Simulation summary

Formula; Space group; System; Method; Result
Sr2Ta2O7; Cmcm; neutral O vacancy, site 4c at 0 0.65 0.25, O-rich; r²SCAN; defect formation energy 6.51 eV
monoclinic Bi14O16(SeO4)5; C2; nitrogen on the oxygen site (N_{O}), 4c position, (x, y, z) = (0.19, 0.76, 0.95); r2SCAN with HSE06 band edges; "(0/+) thermodynamic transition level above the valence band edge 1.13 eV; (0/+) thermodynamic transition level below the conduction band edge 2.73 eV; (−/0) thermodynamic transition level above the valence band edge 1.23 eV; (−/0) thermodynamic transition level below the conduction band edge 2.62 eV"
SrTa4O11; P6322; (10-12) surface, ending in O over Ta2O, O and 5 O; r²SCAN; Δz of surface O (positive away from the slab center) -0.11 Å
(100) monoclinic Sc5Rh surface; C2/m; outermost layer Sc, subsurface Sc and ScRh; r²SCAN; Δz of surface Sc (positive away from the slab center) -0.17 Å